O on As's site near the interface of Al2O3 on As-terminated In0.5Ga0.5As(001), 9.4 Å into the In0.5Ga0.5As from interface 2, the lower As-terminated (001) face of In0.5Ga0.5As against Al2O3, at a site bonded to 2 Ga + 2 In
functional: HSE
remark: one site in one model
net spin moment (charge state +1): 0.00 μB
length of the O atom's shortest bond, to Ga (charge state +1): 1.930 Å
intrinsic atomic orbital (IAO) charge of the O atom (charge state +1): -0.78 e

interstitially incorporated O close to where an amorphous HfO2 film meets a single layer of WS2, 0.3 Å into the monolayer WS2 from interface 1, bonded to 3 Hf at charge +1, bonded to 3 Hf at charge -2
functional: HSE06+D3(BJ)
remark: one site in one model; the defect moves or rebonds away from this site
net spin moment (charge state 0): 0.00 μB
length of the O atom's shortest bond, to Hf (charge state 0): 1.921 Å
intrinsic atomic orbital (IAO) charge of the O atom (charge state 0): -0.73 e